DFT results

[PET-OMat-S (machine-learned potential)] orthorhombic TaNbN2 [Pmm2]: G_VRH = 219.5 GPa, polycrystalline Young's modulus (Hill) = 539.5 GPa, Poisson's ratio (Voigt–Reuss–Hill average) = 0.229, speed of sound (longitudinal, polycrystalline) = 7.412 km/s, polycrystalline transverse sound velocity = 4.397 km/s, elastic Debye temperature θ_D = 651.1 K
[PET-OMat-S (machine-learned potential)] rhombohedral Mn3SeO6 [R3]: G_VRH = 49.86 GPa, polycrystalline Young's modulus (Hill) = 126.7 GPa, elastic constant C11 = 175.7 GPa, elastic constant C12 = 67.56 GPa, elastic constant C13 = 51.35 GPa, elastic constant C33 = 144.6 GPa
[PET-OMat-S (machine-learned potential)] cubic Pd [Fd-3m]: G_VRH = 57.90 GPa, polycrystalline Young's modulus (Hill) = 154.0 GPa, elastic constant C11 = 210.7 GPa, elastic constant C12 = 121.1 GPa, elastic constant C44 = 68.74 GPa, Poisson's ratio (Voigt–Reuss–Hill average) = 0.330 [experiment: Pd (Fm-3m): shear modulus = 44.1 GPa (polycrystal, 293 K), Young's modulus = 121 GPa, Poisson's ratio = 0.39 (296 K, annealed)]
[PET-OMat-S (machine-learned potential)] cubic YScN2 [Fd-3m]: G_VRH = 126.7 GPa, polycrystalline Young's modulus (Hill) = 304.6 GPa, maximum zone-centre phonon frequency ω_max of the modelled cell = 575.2 1/cm, energy relative to the P4/mmm ordering = -30.83 meV per atom, Poisson's ratio (Voigt–Reuss–Hill average) = 0.202, speed of sound (longitudinal, polycrystalline) = 8.139 km/s